Computed values

crystal & symmetry & functional & result \\
\hline
Al₃CuPd₂La₃ & P-62m, no. 189 & r2SCAN & closest Cu–Al contact distance 2.65 Å; closest Pd–Al contact distance 2.96 Å; closest La–Pd contact distance 3.04 Å \\
Al₂NiLa₃O₉ & P321, no. 150 & r²SCAN+U & closest Al–O contact distance 1.90 Å; closest Ni–O contact distance 1.94 Å; closest La–O contact distance 2.47 Å \\